Computed values

Y₃AgGeS₇ [P6₃] by r²SCAN -> B/G ratio 2.16, longitudinal speed of sound 4.95 km/s, sound velocity v_T (shear mode) 2.65 km/s, mean acoustic wave velocity 2.96 km/s, Debye temperature θ_D 320 K, lower limit of lattice thermal conductivity 0.75 W/mK
Mg₄Au₃As [R-3m] by r²SCAN (remark: metallic, and in good metals electrons carry most of the heat) -> B/G ratio 3.20, longitudinal speed of sound 3.30 km/s, sound velocity v_T (shear mode) 1.55 km/s, mean acoustic wave velocity 1.74 km/s, Debye temperature θ_D 198 K, lower limit of lattice thermal conductivity 0.52 W/mK
Ca₄Bi₂Sb [I-42d] by r2SCAN+rVV10 (remark: metallic, and in good metals electrons carry most of the heat) -> B/G ratio 2.09, longitudinal speed of sound 3.51 km/s, sound velocity v_T (shear mode) 1.90 km/s, mean acoustic wave velocity 2.12 km/s, Debye temperature θ_D 201 K, lower limit of lattice thermal conductivity 0.41 W/mK
Cr₄GeSiC₂ [P-6m2] by r²SCAN (remark: metallic, and in good metals electrons carry most of the heat) -> B/G ratio 1.66, longitudinal speed of sound 6.39 km/s, sound velocity v_T (shear mode) 3.70 km/s, mean acoustic wave velocity 4.10 km/s, Debye temperature θ_D 544 K, lower limit of lattice thermal conductivity 1.5 W/mK
La₂Cu₃Au₂ [C2/m] by r²SCAN (remark: metallic, and in good metals electrons carry most of the heat) -> B/G ratio 3.17, longitudinal speed of sound 3.42 km/s, sound velocity v_T (shear mode) 1.61 km/s, mean acoustic wave velocity 1.82 km/s, Debye temperature θ_D 195 K, lower limit of lattice thermal conductivity 0.48 W/mK
CuTaS₃ [P2₁/m] by r2SCAN+rVV10 -> B/G ratio 2.17, longitudinal speed of sound 3.47 km/s, sound velocity v_T (shear mode) 1.85 km/s, mean acoustic wave velocity 2.07 km/s, Debye temperature θ_D 227 K, lower limit of lattice thermal conductivity 0.54 W/mK
Y3Mn2Sb3O14 [R-3m] by r2SCAN+U -> B/G ratio 1.83, longitudinal speed of sound 7.16 km/s, sound velocity v_T (shear mode) 4.02 km/s, mean acoustic wave velocity 4.48 km/s, Debye temperature θ_D 576 K, lower limit of lattice thermal conductivity 1.6 W/mK
MgMnTi(PO₄)₃ [Cc] by r2SCAN+U -> B/G ratio 2.81, longitudinal speed of sound 7.88 km/s, sound velocity v_T (shear mode) 3.87 km/s, mean acoustic wave velocity 4.35 km/s, Debye temperature θ_D 565 K, lower limit of lattice thermal conductivity 1.7 W/mK
Cs₁₀CaSn₁₂ [I-43m] by r²SCAN -> B/G ratio 1.90, longitudinal speed of sound 2.45 km/s, sound velocity v_T (shear mode) 1.36 km/s, mean acoustic wave velocity 1.52 km/s, Debye temperature θ_D 127 K, lower limit of lattice thermal conductivity 0.23 W/mK
alpha-KGdW by r²SCAN -> B/G ratio 2.24, longitudinal speed of sound 4.73 km/s, sound velocity v_T (shear mode) 2.50 km/s, mean acoustic wave velocity 2.79 km/s, Debye temperature θ_D 350 K, lower limit of lattice thermal conductivity 0.96 W/mK
Ag₂FeF₅ [Immm] by r2SCAN+U -> B/G ratio 3.16, longitudinal speed of sound 4.12 km/s, sound velocity v_T (shear mode) 1.94 km/s, mean acoustic wave velocity 2.19 km/s, Debye temperature θ_D 272 K, lower limit of lattice thermal conductivity 0.78 W/mK
K₄Zn₂GeSi [Amm2] by r²SCAN -> B/G ratio 1.92, longitudinal speed of sound 3.49 km/s, sound velocity v_T (shear mode) 1.93 km/s, mean acoustic wave velocity 2.15 km/s, Debye temperature θ_D 205 K, lower limit of lattice thermal conductivity 0.42 W/mK